Calculated properties

Calculations on an O atom (bonded to 1 In, 1 Ga and 1 Zn; 2.72 Å from the defect) at interstitial H (charge -1; as a hydroxyl; nearest metals Ga at 2.4 Å, Zn at 2.6 Å, In at 2.8 Å, Zn at 3.3 Å and Zn at 3.4 Å) in low-density amorphous structure of InGaZnO4 at 4.75 grams per cubic centimetre with r²SCAN (remark: not checked against measurements; a learned potential made the glass; metals trap two of the electrons, and in HSE06 such forms are almost never as stable as charge +1; includes a lasting rearrangement of the glass; without the cell's charged background, about 0.2 eV higher per unit of positive charge; with the core hole its sign may differ) yield an initial-state O 1s core-level binding energy shift relative to the O average in the defect-free film of -0.02 eV and a defect-induced initial-state shift in the O 1s binding energy of the same atom of -0.39 eV.
With HSE06, we obtain for the •Si≡O3 defect near the interface of SiO2 on Si-strained Si0.75Ge0.25(001) (3.6 Å into the amorphous SiO2 from interface 2, total charge 0, reaction: Si-H + HCl → Si-Cl + H2) (remark: one path at one site in one model; not checked against measurements) a forward barrier height of 1.66 eV, an activation energy for the reverse reaction, Ea,r of 2.06 eV and an energy of the final state relative to the initial state of -0.39 eV.
With a collision-limit estimate on ωB97M-V//PBE0-D3(BJ), we obtain for the gas-phase reaction Ti(SiMe3)(NMe2)3 → Ti(NMe2)3 + SiMe3 (remark: not checked against measurements) a log10 k∞ (s⁻¹), upper bound, 200 °C of -5.0, a log10 k∞ (s⁻¹), upper bound, 300 °C of -0.7 and a log10 k∞ (s⁻¹), upper bound, 400 °C of 2.3.
With HSE06-D3(BJ)//r²SCAN+rVV10, we obtain for the etch step H(g) → H (on the site's own Si), with the surface's Ge-Si parted (the first reaction of H• near the Si-Ge dimer bond of (*Ge)2(*GeH)SiH; Ge in place of three of the site's Si neighbours) on Si(100)-(2×1):H with one H on each dimer atom (1.18 nm² cell) (remark: not checked against measurements) a reaction energy referenced to the separated reactants of -1.07 eV.